Calculated properties

Task: estimate the r2SCAN+rVV10 result for a freestanding sheet of ordered Hf₀.₅Zr₀.₅STe (space group P2/m, no. 10) (3-layer-thick film).
Answer: energy of cleavage 0.32 J m⁻²

Task: estimate the r2SCAN+D3(BJ) result for a freestanding sheet of TiTe₅ (space group Cmcm, no. 63) (2-layer-thick film).
Answer: energy of cleavage 0.33 J m⁻²